Computed values

## K-Pt-In compound KPtIn3 (P4/nmm)
r²SCAN+rVV10 results
total magnetic moment per atom: 0.00 μ_B/atom

## Ca12Ga8Al3Si12AsN36 (P1)
r2SCAN meta-GGA results
G-modulus: 90 GPa
elastic modulus (E): 229 GPa

## KYTe2 (potassium yttrium telluride) (R-3m), (10-14) facet
r2SCAN meta-GGA results
E_vac − E_VBM: 4.79 eV

## Zn47Cr15Sn2N64 (zinc chromium tin nitride) (Cm)
HSE06 hybrid DFT results
calculated VBM–CBM gap: 2.03 eV